VCoGe2 (P4/nmm) by HISS => theoretical bandgap energy 0.00 eV
Au2Sb3 (P6_3/mmc) by HISS => average DOS within approximately ±0.2 eV of the Fermi level 0.417 states/eV per atom